DFT results

[SCAN] orthorhombic Al5NP4 (space group Imm2, No. 44): me* = 0.45 m_0